First-principles data

rev-vdW-DF2 run on incoming H atom adsorbed on Rh(111) with 7.9 NH per nm² already on the surface, cell cross-section 1.01 nm^2 (remark: this method missed its lab check on clean surfaces) finished: E_f [reference species: H₂(g)] = -0.07 eV, adsorption energy difference from the bare surface (positive if weaker) = 0.45 eV
optB88-vdW//rev-vdW-DF2 run on C2H5 adsorbed on Ni/Si-terminated NiSi(010) (axes b < a < c) (remark: the same calculation in rev-vdW-DF2 missed its lab check) finished: reaction energy of formation from gaseous CH₄ and gaseous H₂ = 0.34 eV
DD-PBE0 run on interstitial O in amorphous In-Ga oxide (In:Ga = 1:2), at a site where it rests at charge 0 as a peroxide ion, with O bonded to Ga at 1.88 Å, Ga at 2.12 Å, and O bonded to Ga at 2.00 Å, Ga at 2.01 Å, Fermi level at the conduction band minimum, against ½O2 (remark: a learned potential made the glass; not checked against measurements, and a related check on crystals missed; one site in one model) finished: E^f (q = 0) = 1.07 eV
HISS run on single O₂ molecule in an interstitial position in amorphous 2:1 In-Ga oxide, at a site beside a void where it rests at charge 0 as a triplet O2 molecule, with O bonded to In at 2.60 Å, and O bonded to In at 2.54 Å, Fermi level at the conduction band minimum, against O2 gas (remark: a learned potential made the glass; not checked against measurements, and a related check on crystals missed; without dispersion; one site in one model; includes a lasting rearrangement of the glass) finished: E^f (q = 0) = 0.59 eV, E^f (q = -1) = -0.74 eV, E^f (q = -2) = -2.07 eV
RPBE//rev-vdW-DF2 run on Ti(CH3)2(NH3)Cp2 adsorbed on N/Ti-terminated TiN(100) (remark: the same calculation in rev-vdW-DF2 missed its lab check) finished: reaction energy to form it from solid titanium and gaseous CH₄, NH₃ and H₂ = 14.22 eV
RPBE//rev-vdW-DF2 run on NH2 adsorbed on Si-terminated C49-TiSi2(021) (axes a < c < b) (remark: the same calculation in rev-vdW-DF2 missed its lab check) finished: reaction energy of formation from gaseous NH₃ and gaseous H₂ = -0.89 eV
optB88-vdW//rev-vdW-DF2 run on CH3NH adsorbed on Ni(111) (remark: the same calculation in rev-vdW-DF2 missed its lab check) finished: formation energy relative to CH₄(g), NH₃(g) and H₂(g) = 0.43 eV
RPBE//rev-vdW-DF2 run on CH₃CNCH₃ on Co/Si-terminated CoSi₂(110) (remark: the same calculation in rev-vdW-DF2 missed its lab check) finished: formation energy relative to CH₄(g), NH₃(g) and H₂(g) = 3.23 eV